{"formula": "monoclinic zirconia", "sg": "P21/c, no. 14", "case": "H-F pair (H_i–F_i), charge +1, spin 1/2, about C1 symmetry, nucleus: Zr with 7 O at 2.07 to 2.24 Å, 2.19 Å from the atom with the most spin", "xc": "r2SCAN on HSE06 geometries", "remark": "the isotropic part lacks core polarization; in a test radical the isotropic part was over 25% off the all-electron value", "anisotropic component (A∥ − A_iso)/2 of the ⁹¹Zr hyperfine tensor [MHz]": 0.62}
{"formula": "ordered Hf0.5Zr0.5O2", "sg": "Pc, no. 7", "case": "Cu substituting for Hf, polar orthorhombic phase, Hf and Zr in alternate (001) planes, charge 0, spin 3/2, about C1 symmetry, nucleus: Zr with 7 O at 2.03 to 2.29 Å, 3.62 Å from the atom with the most spin", "xc": "HSE", "remark": "hardly checked against measurements for such a metal; a lower, rearranged state exists; the isotropic part lacks core polarization", "anisotropic component (A∥ − A_iso)/2 of the ⁹¹Zr hyperfine tensor [MHz]": -0.84}